Simulation summary

bare NiSi(010), in the setting Pnma, whose b is the shortest axis, surface Si atom (bonded to 4 Ni and Si, and to F and W of the adsorbate; 0.2 Å above the adsorbate-free surface's top heavy atom) beside intact adsorbed WF6, coverage 0.89 per nm²
functional: PBEsol ΔSCF on r2SCAN+rVV10 geometries
remark: its lab check passed, but had no case like this; the thin slab distorts; the surface is metastable, as it has a lower form; partly dissociated, with a bond stretched by over 18%; at best metastable, as a reacted form is lower
Si 2p3/2 core-level binding energy relative to EF (calibrated against one experimental peak): 100.04 eV
ΔEB(Si 2p3/2) relative to the substrate line: 0.28 eV

clean CoSi2(111) surface with Si–Co–Si trilayer termination, surface Si atom (bonded to 3 Co and 2 Si, and to Cl of the adsorbate; level with the adsorbate-free surface's top heavy atom; one of 2 alike) beside intact adsorbed InCl3, adsorbate coverage of 0.91 per nm²
functional: PBEsol ΔSCF on r2SCAN+rVV10 geometries
remark: its lab check passed, but had no case like this; at best metastable, as a reacted form is lower
Si 2p3/2 core-level binding energy relative to EF (calibrated against one experimental peak): 99.84 eV
ΔEB(Si 2p3/2) relative to the substrate line: 0.26 eV

adsorbate-free β-Si3N4(0001), surface Si atom (bonded to 3 N, and to N of the adsorbate; 0.2 Å below the adsorbate-free surface's top heavy atom) beside intact adsorbed SiMe3(NMe2), adsorbate coverage of 0.67 per nm²
functional: r2SCAN ΔSCF on r2SCAN+rVV10 geometries
remark: its lab check passed, but had no case like this; the surface is metastable, as it has a lower form; at best metastable, as a reacted form is lower
Si 2p3/2 core ionization energy (relative to the vacuum level of the surface with no adsorbate, calibrated using one experimental peak): 106.91 eV
ΔEB(Si 2p3/2) relative to the substrate line: 0.10 eV
initial-state contribution to the Si 2p3/2 core-level shift relative to the substrate peak: 0.16 eV
final-state contribution to the Si 2p3/2 core-level shift relative to the substrate peak: -0.06 eV

SiO2 (amorphous, 4.1 surface OH per nm²), surface Si atom (bonded to 3 O, and to S of the adsorbate; 1.7 Å below the adsorbate-free surface's top heavy atom) beside the adsorbed product of the step OH* + EtSH → SEt* + H2O, adsorbate coverage of 0.69 per nm²
functional: PBEsol ΔSCF on r2SCAN+rVV10 geometries
remark: its lab check passed, but had no case like this; one small patch, and a learned potential made the glass; the surface is metastable, as it has a lower form; the product may have lower forms
Si 2p3/2 core ionization energy (relative to the vacuum level of the surface with no adsorbate, calibrated using one experimental peak): 108.15 eV
ΔEB(Si 2p3/2) relative to the substrate line: -0.44 eV

Si(100)-(2×1) slab with one OH at the same end of every dimer in a row and one H at the opposite end, surface Si atom (bonded to O and 2 Si, and to C of the adsorbate; 1.4 Å below the adsorbate-free surface's top heavy atom) beside reacted 3-hexyne (inserted into a surface Si-Si bond), adsorbate coverage of 0.85 per nm²
functional: PBEsol ΔSCF on r2SCAN+rVV10 geometries
remark: other products may be lower
Si 2p3/2 core ionization energy (relative to the vacuum level of the surface with no adsorbate, calibrated using one experimental peak): 104.70 eV
ΔEB(Si 2p3/2) relative to the substrate line: 0.99 eV

clean (001) face of TiSi2 in the C54 structure, surface Si atom (bonded to 2 Si and 4 Ti, and to 2 Si of the adsorbate; 0.1 Å above the adsorbate-free surface's top heavy atom) beside intact adsorbed Si2H6, adsorbate coverage of 0.64 per nm²
functional: RPBE ΔSCF on r2SCAN+rVV10 geometries
remark: its lab check passed, but had no case like this; the thin slab distorts; the surface is metastable, as it has a lower form; partly dissociated, with a bond stretched by over 18%; at best metastable, as a reacted form is lower
Si 2p3/2 core-level binding energy relative to EF (calibrated against one experimental peak): 99.59 eV
ΔEB(Si 2p3/2) relative to the substrate line: 0.52 eV

bare RuAl(110), Si atom (bonded to 3 H and Cl) of intact adsorbed SiH3Cl, coverage 1.00 per nm²
functional: RPBE ΔSCF on r2SCAN+rVV10 geometries
remark: its lab check passed, but had no case like this; at best metastable, as a reacted form is lower
Si 2p3/2 core-level binding energy relative to EF (calibrated against one experimental peak): 101.52 eV

bare m-HfO2(-111) surface, Si atom (in Cl4Si2; bonded to 2 Cl and Si, and to O of the surface; one of 2 alike) of reacted Si2Cl6 (split into Cl4Si2 (on Hf and O) and 2 × Cl (on Hf)), adsorbate coverage of 0.76 per nm²
functional: PBEsol ΔSCF on r2SCAN+rVV10 geometries
remark: its lab check passed, but had no case like this; other products may be lower
Si 2p3/2 core ionization energy (relative to the vacuum level of the surface with no adsorbate, calibrated using one experimental peak): 107.87 eV